DFT results

With r2SCAN, we obtain for OsLaSi (P4/nmm) a total magnetic moment per atom of 0.0 Bohr magnetons per atom.
Calculations on GaSrLiAs2 (P3m1) with r2SCAN yield a total magnetic moment per atom of 0.0 Bohr magnetons per atom.
With HSE06, we obtain for MgCs2F4 (I4/mmm) a total magnetic moment per atom of 0.0 Bohr magnetons per atom.
With r2SCAN, we obtain for Al5C3N (P6_3mc) a total magnetic moment per atom of 0.0 Bohr magnetons per atom.
With r2SCAN, we obtain for Ag2Li2SiTe4 (Ccce) a total magnetic moment per atom of 0.0 Bohr magnetons per atom.
With r2SCAN, we obtain for Ra2ZnWO6 (R-3m) a total magnetic moment per atom of 0.0 Bohr magnetons per atom.
With PBE+U, we obtain for Cs3MnO5Se (P-1) a total magnetic moment per atom of 0.0 Bohr magnetons per atom.
With PBE, we obtain for TaCa3NaN4 (P-1) a total magnetic moment per atom of 0.0 Bohr magnetons per atom.
With r2SCAN, we obtain for lithium orthothiostannate (P222_1) a total magnetic moment per atom of 0.0 Bohr magnetons per atom.
With r2SCAN, we obtain for BeCo2Si2 (P-4c2) a total magnetic moment per atom of 0.0 Bohr magnetons per atom.
With r2SCAN, we obtain for ThMnN2 (P4/mmm) a total magnetic moment per atom of 0.0 Bohr magnetons per atom.
Calculations on CrRbS2 (R-3m) with r2SCAN (remark: the magnetic order is undecided) yield a total magnetic moment per atom of 0.8 Bohr magnetons per atom.
With r2SCAN, we obtain for WCaSr2O6 (Fm-3m) a total magnetic moment per atom of 0.0 Bohr magnetons per atom.
With PBE, we obtain for Ta4SiC3 (P6_3/mmc) a total magnetic moment per atom of 0.0 Bohr magnetons per atom.
With r2SCAN, we obtain for MgWNi6 (P4/mmm) a total magnetic moment per atom of 0.0 Bohr magnetons per atom.
With PBE, we obtain for BiBO2F2 (P3_121) a total magnetic moment per atom of 0.0 Bohr magnetons per atom.